Calculated properties

When Al-doped Mo(110) with 0.25 ML Al substituted in the surface layer is calculated with r2SCAN+rVV10 (remark: the added element's arrangement is assumed), the d-band centre of top-layer Mo relative to the Fermi level is -0.09 eV.